We ran r²SCAN on a (10-10) slab of KPbBi (space group P6_3mc, no. 186) (16.1 Å film) and found that its workfunction is 3.39 eV.
We ran GAM on a (001) film of MgIn8 (about 10 Å thick, with Cd for the outermost In) and found that its workfunction is 4.02 eV.
We ran PBEsol on a (111) slab of L12 AgCu3 (4.3 Å film) (remark: doubtful) and found that its workfunction is 4.83 eV.
When a 2D sheet of VPtS4 (space group C2/m, no. 12) (2 layers) is calculated with rVV10, the workfunction is 6.03 eV.
We ran r²SCAN on the (001) surface of TiNi4P2 (space group P42/mnm) (3.5 Å film) and found that its workfunction is 4.77 eV.
When a (11-20) slab of Sc4Au3In (space group R-3m, no. 166) (12.0 Å film) is calculated with PBEsol, the workfunction is 3.82 eV.
We ran HISS on the (100) surface of Ni4ZnAl (space group C2/m) (15.3 Å film) and found that its workfunction is 4.15 eV.
We ran HSE06 on the (110) surface of Co4Pt (space group I4/m) (4.0 Å film) and found that its workfunction is 4.01 eV.
When a (100) slab of TaRu2Ge (space group I4/mmm, no. 139) (10.3 Å film) is calculated with BEEF-vdW, the workfunction is 4.67 eV.
When a slab model of the (001) surface of BaCuSe2 (about 9 Å thick (on the ordered crystal's own axes), with Te for the outermost Se) is calculated with PBEsol, the workfunction is 5.26 eV.
When a (010) slab of NbW2Mo (space group Immm, no. 71) (6.7 Å film) is calculated with MS0, the workfunction is 4.71 eV.
We ran r2SCAN+SOC on the (001) surface of Ti3MoRh (space group Cmcm) (8.8 Å film) and found that its workfunction is 4.47 eV.
We ran r²SCAN on a (101) slab of YScAs (space group P4/nmm, no. 129) (10.8 Å film) and found that its workfunction is 2.84 eV.
We ran PBEsol on a (001) film of BaNiSi (about 8 Å thick (on the ordered crystal's own axes), with Pb for the outermost Si) and found that its workfunction is 4.19 eV.
We ran PBEsol on a (110) slab of Ba3Ga4Si2 (space group C2/m, no. 12) (12.1 Å film) and found that its workfunction is 3.24 eV.
We ran r²SCAN on a (10-10) slab of Sc4PtNi2Au (space group R-3m, no. 166) (6.6 Å film) and found that its workfunction is 3.38 eV.